{"compound": "ScZr3C4", "space_group": "Pm-3m, #221", "method": "r²SCAN", "mean atomic volume [Å³/atom]": 13.0}
{"compound": "SrFe7Sc15InS32", "space_group": "Cm", "method": "r²SCAN", "G [GPa]": 33, "elastic modulus [GPa]": 86}